Q: What does r2SCAN+rVV10 give for one Bi atom on suspended single-layer 1H-WS2 with one O substituting for S on the upper side (remark: this method missed its lab check)?
A: The E_ads at the most favorable site, referenced to the isolated atom, positive for binding is 0.39 eV, the ETS − E_free atom for penetration through the sheet is 8.50 eV, the most favourable site energy per Bi atom relative to bulk Bi is 2.15 eV, the transition-state energy for passing through the sheet, relative to bulk Bi is 11.05 eV, the energy of the most strongly bound site measured from the adatom state on the pristine sheet is -0.12 eV and the ETS for penetration vs. adatom on the pristine sheet is 8.78 eV.

Task: estimate the PBEsol on r2SCAN geometries result for an extra Ir atom in amorphous Y2O3 (charge 0, mean over cells' lowest sites) (remark: not checked against measurements; a learned potential made the glass).
Answer: solution energy relative to bulk Ir 2.78 eV and formation energy with μ_Ir set to the energy of an isolated Ir atom -5.60 eV

Task: estimate the r2SCAN+rVV10 on rev-vdW-DF2 geometries result for an ordered monolayer of the amine C12H27N (R-NH2 → RNH2*, R = dodecyl) on clean aluminum (111) surface (packing density 3.63 molecules/nm², 1 per supercell) (remark: not checked against measurements).
Answer: work function of the unfunctionalized surface 4.17 eV

Task: estimate the RPBE at r2SCAN's lattice result for a pair made of substitutional F on the N site and substitutional Ge on the Ga site (F_{N}–Ge_{Ga}) in GaN (charge state +1, Cs symmetry).
Answer: average F–Ga bond length over 3 bonds to the defect F 2.045 angstrom

Q: What does DD-PBE0 on HSE06 geometries give for a pair made of substitutional La on the Hf site and substitutional Sc on the Hf site (La_{Hf}–Sc_{Hf}) in monoclinic HfO2 (space group No. 14) (charge -1, spin 1/2, about C1 symmetry, nucleus: O with 1 O at 2.11 Å, 3 Hf at 2.16 to 2.18 Å and 1 Sc at 2.63 Å, 2.11 Å from the atom with the most spin) (remark: this charge is never the stable one)?
A: The ¹⁷O isotropic hyperfine coupling constant is -76.3 MHz, the anisotropic ¹⁷O hyperfine coupling constant b (A∥ = a + 2b) is -74.6 MHz, the ¹⁷O nuclear quadrupole coupling e²Qq/h is -6.76 MHz and the local spin population from Voronoi analysis is 0.456 electrons.

Q: What does PBEsol + non-self-consistent spin-orbit coupling on rescaled r2SCAN geometries give for an isolated [0001] nanowire with a diameter of 1 nm, made of TaSi2 (space group No. 180) (36 atoms per unit cell, composition Ta12Si24, T = 300 K, transport along the wire axis) (remark: not checked against measurements; partly reconstructed from the ideal cut)?
A: The ballistic conductance for a Fermi level shift of -0.2 eV is 2.27 G₀, the ballistic conductance for a Fermi level shift of -0.1 eV is 2.32 G₀, the ballistic conductance for a Fermi level shift of +0.1 eV is 2.27 G₀ and the ballistic conductance for a Fermi level shift of +0.2 eV is 3.02 G₀.

Task: estimate the harmonic transition-state theory on optB88-vdW//rev-vdW-DF2 result for CH2CCH(a) → CH2C(a) + CH(a) on the platinum (111) surface (remark: the same calculation in rev-vdW-DF2 missed its lab check on barriers; the barrier may be far too high, as the top wasn't joined to the reactant; no saddle, as the path falls straight to the products).
Answer: log10 k_fwd (s⁻¹) at 200 °C 1.3, log10 k_fwd (s⁻¹) at 300 °C 3.4, log10 k_fwd (s⁻¹) at 400 °C 4.8 and log10 of the backward rate constant in site⁻¹ s⁻¹ at 300 °C and unit coverages -1.8

Task: estimate the RPBE on rescaled rev-vdW-DF2 geometries result for one F-for-Al substitution 2.9 Å deep in NiAl(100) with Al termination (F moves off-site on relaxation) (remark: the same calculation in rev-vdW-DF2 missed its lab check on pure metals; the clean slab may be magnetic).
Answer: E_sub (F from HF(g) − ½H2(g), Al to Al(s)) 2.84 eV